Simulation summary

DFT-r2SCAN predicts that the (11-20) surface of TaMoC2 in P-6m2 (7.4 Å film) has a calculated band gap of 0.00 eV.
DFT-PBEsol predicts that Ga1 In1 O3 in R32, no. 155 has a calculated band gap of 1.59 eV. In the lab, Ga1 In1 O3 (β-Ga2O3 type, C2/m) shows a band gap of 3.3 eV (approximate).